Calculations on Cu2Mg (space group Fd-3m, no. 227) with BLYP yield a bulk modulus of 82 GPa. Experiment gives it a bulk modulus of 88.8 GPa (single crystal, 200 K, adiabatic, from single-crystal elastic constants).